| formula | system | functional | remark | result |
|---|---|---|---|---|
| beta-Ga2O3 (010) (clean surface) | surface Ga atom (bonded to 4 O; 0.1 Å below the adsorbate-free surface's top heavy atom; one of 2 alike) beside reacted SiHMe3 (split into C3H9Si (on O) and H (on Ga)), surface concentration Γ = 0.73 nm⁻² | r2SCAN+rVV10 | the surface is metastable, as it has a lower form; other products may be lower | length of the shortest gallium–oxygen bond 1.79 Å; length of the longest gallium–oxygen bond 1.97 Å |
| amorphous InGaZnO4 with 6.9 OH per nm² | surface Ga atom (bonded to 4 O, and to N of the adsorbate; 1.0 Å below the adsorbate-free surface's top heavy atom) beside the adsorbed product of the step O-Hf(NMe2)3* + H2O → O-Hf(NMe2)2(OH)* + HNMe2 (earlier: Hf(NMe2)4 binds at O-H and loses NMe2 as HNMe2), coverage 0.86 per nm² | r2SCAN+rVV10 | one small patch, and a learned potential made the glass; the surface is metastable, as it has a lower form; the product may have lower forms | length of the shortest gallium–oxygen bond 1.86 Å; length of the longest gallium–oxygen bond 2.02 Å; Ga(surface)-N(adsorbate) bond distance 1.98 Å |